Computed values

Pca21-phase HfO2 doped with 6.25% La and 3.12% Si (cation-site basis) and containing 1.56% compensating O vacancies (O-site basis), stress-free, one Hf29La2SiO63 SQS, monodomain, 1 = long axis, 3 = polarization direction with fluorite as the nonpolar reference by GGA-PBEsol (remark: not checked against measurements; a more distorted form of the stress-free polar phase is lower) => piezoelectric charge constant d33 -1.9 pm/V, piezoelectric charge constant d31 -2.1 pm/V, piezoelectric charge constant d32 -1.6 pm/V, piezoelectric charge constant d15 -1.0 pm/V, piezoelectric charge constant d24 10.1 pm/V, effective piezoelectric coefficient d33,f of a clamped film along c -3.22 pm/V
wurtzite Al0.67Sc0.33N with 8.33% Ca and 8.33% Si on the cation sublattice, zero stress, single Al24Sc16Si4Ca4N48 SQS, monodomain state by r²SCAN (remark: the same calculation in r2SCAN+rVV10 missed its lab check) => piezoelectric charge constant d33 21.4 pm/V, piezoelectric charge constant d31 -7.9 pm/V, piezoelectric charge constant d15 -2.7 pm/V, effective piezoelectric coefficient d33,f of a clamped film along c 11.54 pm/V
ZnO (wurtzite), Sr content 4.17% of cation sites, zero stress, single Zn46Sr2O48 SQS, monodomain state by HSE (remark: the same calculation in r2SCAN+rVV10 missed its lab check) => piezoelectric charge constant d33 11.3 pm/V, piezoelectric charge constant d31 -5.4 pm/V, piezoelectric charge constant d15 -10.7 pm/V, effective piezoelectric coefficient d33,f of a clamped film along c 5.87 pm/V
wurtzite AlN with 33.3% Ca and 16.7% V on the cation sublattice, zero stress, single Al24Ca16V8N48 SQS, monodomain state by DFT-LDA (remark: the same calculation in r2SCAN+rVV10 missed its lab check) => piezoelectric charge constant d33 13.2 pm/V, piezoelectric charge constant d31 -8.1 pm/V, piezoelectric charge constant d15 -12.9 pm/V, effective piezoelectric coefficient d33,f of a clamped film along c 5.02 pm/V
polar orthorhombic (Pca21) HfO2 with Al on 3.12% of the cation sites and F on 1.56% of the anion sites, stress-free, one quasi-random Hf31AlO63F cell, single domain, axis 1 the long one and 3 along the polarization as counted from fluorite by GGA-PBEsol (remark: not checked against measurements) => piezoelectric charge constant d33 -1.9 pm/V, piezoelectric charge constant d31 -3.6 pm/V, piezoelectric charge constant d32 -1.9 pm/V, piezoelectric charge constant d15 -3.7 pm/V, piezoelectric charge constant d24 7.2 pm/V, effective piezoelectric coefficient d33,f of a clamped film along c -3.52 pm/V
polar orthorhombic (Pca21) Hf0.75Zr0.25O2 with La on 12.5% of the cation sites and compensating vacancies on 3.12% of the O sites, stress-free, one quasi-random Hf21Zr7La4O62 cell, single domain, axis 1 the long one and 3 along the polarization as counted from fluorite by r²SCAN (remark: not checked against measurements; uncertain, as one strain is very soft; functionals disagree widely) => piezoelectric charge constant d33 30.5 pm/V
polar orthorhombic (Pca21) ZrO2 with Sn on 18.8% of the cation sites, stress-free, one quasi-random Zr26Sn6O64 cell, single domain, axis 1 the long one and 3 along the polarization as counted from fluorite by GGA-PBEsol (remark: not checked against measurements; uncertain, as one strain is very soft) => piezoelectric charge constant d33 -5.8 pm/V, piezoelectric charge constant d31 -14.9 pm/V, piezoelectric charge constant d32 -1.6 pm/V, piezoelectric charge constant d15 -9.5 pm/V, piezoelectric charge constant d24 5.0 pm/V
wurtzite GaN with 25% Zn and 25% Si on the cation sublattice, zero stress, single Ga24Zn12Si12N48 SQS, monodomain state by r²SCAN (remark: the same calculation in r2SCAN+rVV10 missed its lab check) => piezoelectric charge constant d33 2.5 pm/V, piezoelectric charge constant d31 -1.2 pm/V, piezoelectric charge constant d15 -2.6 pm/V, effective piezoelectric coefficient d33,f of a clamped film along c 1.85 pm/V
Al0.67Sc0.33N (wurtzite), La content 12.5% of cation sites, zero stress, single Al26Sc16La6N48 SQS, monodomain state by r2SCAN+rVV10 (remark: this method missed its lab check) => piezoelectric charge constant d33 20.2 pm/V, piezoelectric charge constant d31 -8.4 pm/V, piezoelectric charge constant d15 -5.3 pm/V, effective piezoelectric coefficient d33,f of a clamped film along c 10.69 pm/V
wurtzite AlN with 4.17% Li and 8.33% Si on the cation sublattice, zero stress, single Al42Si4Li2N48 SQS, monodomain state by r2SCAN+rVV10 (remark: this method missed its lab check) => piezoelectric charge constant d33 5.1 pm/V, piezoelectric charge constant d31 -2.1 pm/V, piezoelectric charge constant d15 -2.5 pm/V, effective piezoelectric coefficient d33,f of a clamped film along c 3.96 pm/V
polar orthorhombic Hf0.5Zr0.5O2 (space group Pca2_1) with 3.12% of the cations replaced by La and 1.56% of the anions replaced by F, stress-free, one Zr16Hf15LaO63F SQS, monodomain, 1 = long axis, 3 = polarization direction with fluorite as the nonpolar reference by HSE (remark: not checked against measurements) => piezoelectric charge constant d33 -1.8 pm/V, piezoelectric charge constant d31 -4.7 pm/V, piezoelectric charge constant d32 -1.8 pm/V, piezoelectric charge constant d15 -4.2 pm/V, piezoelectric charge constant d24 6.4 pm/V, effective piezoelectric coefficient d33,f of a clamped film along c -3.60 pm/V
cation-codoped polar orthorhombic Hf0.5Zr0.5O2 containing Al (6.25% of cation sites) and Ta (6.25% of cation sites), stress-free, one Hf14Zr14Al2Ta2O64 SQS, monodomain, 1 = long axis, 3 = polarization direction with fluorite as the nonpolar reference by GGA-PBEsol (remark: not checked against measurements) => piezoelectric charge constant d33 -2.2 pm/V, piezoelectric charge constant d31 -5.3 pm/V, piezoelectric charge constant d32 -2.1 pm/V, piezoelectric charge constant d15 -5.1 pm/V, piezoelectric charge constant d24 9.9 pm/V, effective piezoelectric coefficient d33,f of a clamped film along c -4.27 pm/V